Within CCSD(T)//ωB97X-D3(BJ), the SiH3⁻ + ZrCl3 fragmentation channel in DEA to gaseous Zr(SiH3)Cl3 (remark: not checked against measurements) is found to have a 0 K thermochemical threshold energy of 0.99 eV.
Within r2SCAN-D4//ωB97X-D3(BJ), the gas-phase ion-pair formation e⁻ + ScH(NHMe)2 → Sc(NHMe)2⁺ + H⁻ + e⁻ (remark: not checked against measurements) is found to have a 0 K thermochemical threshold energy of 7.78 eV.
the gas-phase dissociative electron attachment e⁻ + Sn(allyl) → Sn + allyl⁻ was studied in CCSD(T)//ωB97X-D3(BJ) (remark: not checked against measurements; an atom's spin-orbit lowering may be too small), where its 0 K thermochemical threshold energy equals 1.57 eV.
Within B2GP-PLYP-D3(BJ)//ωB97X-D3(BJ), the gas-phase dissociative ionization e⁻ + Sn(allyl)Cl3 → SnCl3 + allyl⁺ + 2 e⁻ (remark: not checked against measurements) is found to have a 0 K thermochemical threshold energy of 10.25 eV.
Within ωB97M-V//ωB97X-D3(BJ), the dissociative attachment of a free electron to GeF2Br (gas phase, products GeFBr⁻ and F) (remark: not checked against measurements) is found to have a 0 K thermochemical threshold energy of 1.84 eV.
Within CCSD(T)//ωB97X-D3(BJ), the gas-phase dissociative electron attachment e⁻ + GaMe(CF3) → GaMe + CF3⁻ (remark: not checked against measurements) is found to have a 0 K thermochemical threshold energy of -0.36 eV.
the gas-phase EI fragmentation CH2=CHCN + e⁻ → [CH2CCN]⁺ + H + 2e⁻ (parent molecule: acrylonitrile) was studied in ωB97M-V//ωB97X-D3(BJ), where its 0 K thermochemical threshold energy equals 13.68 eV.
the electron-attachment-induced cleavage of vapor-phase IrOCl3 into neutral IrCl3 and the atomic oxygen anion was studied in CCSD(T)//ωB97X-D3(BJ) (remark: not checked against measurements; some of this molecule's thresholds have a large triples correction), where its 0 K thermochemical threshold energy equals 2.57 eV.
Within CCSD(T)//ωB97X-D3(BJ), the electron-attachment-induced cleavage of vapor-phase SnH2(SiH3) into neutral SnH(SiH3) and the atomic hydrogen anion (remark: not checked against measurements) is found to have a 0 K thermochemical threshold energy of 1.41 eV.
the gas-phase ion-pair formation e⁻ + TeMe(vinyl) → Te(vinyl)⁻ + CH3⁺ + e⁻ was studied in B2GP-PLYP-D3(BJ)//ωB97X-D3(BJ) (remark: not checked against measurements), where its 0 K thermochemical threshold energy equals 10.05 eV.
Within ωB97M-V//ωB97X-D3(BJ), the gas-phase ion-pair formation e⁻ + SiH2(iBu) → SiH2⁻ + iBu⁺ (rearranged) + e⁻ (remark: not checked against measurements) is found to have a 0 K thermochemical threshold energy of 7.90 eV.
Within B2GP-PLYP-D3(BJ)//ωB97X-D3(BJ), the gas-phase dissociative ionization e⁻ + HfCl4(AsH3) → HfCl3(AsH3)⁺ + Cl + 2 e⁻ (remark: not checked against measurements) is found to have a 0 K thermochemical threshold energy of 11.22 eV.
Within B2GP-PLYP-D3(BJ)//ωB97X-D3(BJ), the gas-phase dissociative electron attachment e⁻ + SiMe2(NH2) → SiMe(NH2) + CH3⁻ (remark: not checked against measurements) is found to have a 0 K thermochemical threshold energy of 2.12 eV.
Within r2SCAN-D4//ωB97X-D3(BJ), the gas-phase dissociative ionization e⁻ + TiCpH2 → TiH2⁺ (rearranged) + Cp + 2 e⁻ (remark: not checked against measurements) is found to have a 0 K thermochemical threshold energy of 10.92 eV.
Within CCSD(T)//ωB97X-D3(BJ), the gas-phase dissociative ionization e⁻ + HfF2(NH2) → HfF(NH2)⁺ + F + 2 e⁻ (remark: not checked against measurements) is found to have a 0 K thermochemical threshold energy of 13.70 eV.
Within ωB97M-V//ωB97X-D3(BJ), the gas-phase ion-pair formation e⁻ + V(OiPr)2 → V(OiPr)⁺ + OiPr⁻ + e⁻ (remark: not checked against measurements) is found to have a 0 K thermochemical threshold energy of 9.36 eV.
Within B2GP-PLYP-D3(BJ)//ωB97X-D3(BJ), the gas-phase dissociative electron attachment e⁻ + SiOCl → SiCl⁻ + O (remark: not checked against measurements) is found to have a 0 K thermochemical threshold energy of 4.44 eV.
Within B2GP-PLYP-D3(BJ)//ωB97X-D3(BJ), electron-attachment-induced SiH3O loss from gas-phase SiF2(OSiH3) giving SiF2⁻ (remark: not checked against measurements) is found to have a 0 K thermochemical threshold energy of 3.48 eV.
Within r2SCAN-D4//ωB97X-D3(BJ), the gas-phase dissociative ionization e⁻ + VCl3(NMe2) → VCl3 + NMe2⁺ + 2 e⁻ (remark: not checked against measurements; a ground state's spin is unsure; the ion is taken intact, though it has a lower isomer) is found to have a 0 K thermochemical threshold energy of 11.55 eV.
the gas-phase dissociative electron attachment e⁻ + PhSH → C6H5S (SMILES [S]c1ccccc1) + H⁻ (parent molecule: benzenethiol) was studied in r2SCAN-D4//ωB97X-D3(BJ) (remark: not checked against measurements), where its 0 K thermochemical threshold energy equals 2.59 eV.
Within ωB97M-V//ωB97X-D3(BJ), electron-attachment-induced CO loss from gas-phase RuBr2(CO)2 giving RuBr2(CO)⁻ (remark: not checked against measurements) is found to have a 0 K thermochemical threshold energy of -1.75 eV.
Within CCSD(T)//ωB97X-D3(BJ), the electron-attachment-induced cleavage of vapor-phase SiCl2(SH) into neutral SiCl(SH) and the atomic chlorine anion (remark: not checked against measurements) is found to have a 0 K thermochemical threshold energy of -0.77 eV.
Within CCSD(T)//ωB97X-D3(BJ), the electron-attachment-induced cleavage of vapor-phase MnI(CO)2 into neutral Mn(CO)2 and the atomic iodine anion (remark: not checked against measurements; spin-contaminated) is found to have a 0 K thermochemical threshold energy of 0.10 eV.
Within ωB97M-V//ωB97X-D3(BJ), the gas-phase ion-pair formation e⁻ + RhCp(CO)(OH2) → Rh(CO)(OH2)⁺ + Cp⁻ + e⁻ (remark: not checked against measurements; a ground state's spin is unsure) is found to have a 0 K thermochemical threshold energy of 7.93 eV.
Within PBE0-D3(BJ)//ωB97X-D3(BJ), the gas-phase dissociative ionization e⁻ + Hf(vinyl)Cl3 → HfCl3 + C2H3⁺ + 2 e⁻ (remark: not checked against measurements) is found to have a 0 K thermochemical threshold energy of 12.35 eV.
the gas-phase ion-pair formation e⁻ + InMeI2 → InMeI⁺ + I⁻ + e⁻ was studied in B2GP-PLYP-D3(BJ)//ωB97X-D3(BJ) (remark: not checked against measurements), where its 0 K thermochemical threshold energy equals 6.56 eV.
the gas-phase dissociative ionization e⁻ + PCl2(NEtMe) → PCl2 + NEtMe⁺ (rearranged) + 2 e⁻ was studied in B2GP-PLYP-D3(BJ)//ωB97X-D3(BJ) (remark: not checked against measurements), where its 0 K thermochemical threshold energy equals 8.25 eV.
Within PBE0-D3(BJ)//ωB97X-D3(BJ), the dissociative attachment of a free electron to ReOCl2 (gas phase, products ReOCl⁻ and Cl) (remark: not checked against measurements) is found to have a 0 K thermochemical threshold energy of 2.34 eV.
Within ωB97M-V//ωB97X-D3(BJ), the gas-phase dissociative electron attachment e⁻ + HfCl2Br2 → HfCl2Br⁻ + Br (remark: not checked against measurements) is found to have a 0 K thermochemical threshold energy of 3.09 eV.
Within CCSD(T)//ωB97X-D3(BJ), the gas-phase dissociative ionization e⁻ + GeMe(vinyl) → Ge(vinyl) + CH3⁺ + 2 e⁻ (remark: not checked against measurements) is found to have a 0 K thermochemical threshold energy of 12.59 eV.
the gas-phase dissociative electron attachment e⁻ + SnMe2I → SnMe2⁻ + I was studied in PBE0-D3(BJ)//ωB97X-D3(BJ) (remark: not checked against measurements), where its 0 K thermochemical threshold energy equals 1.19 eV.
Within r2SCAN-D4//ωB97X-D3(BJ), the gas-phase dissociative electron attachment e⁻ + TaCl4(OEt) → TaCl3(OEt) + Cl⁻ (remark: not checked against measurements) is found to have a 0 K thermochemical threshold energy of 0.45 eV.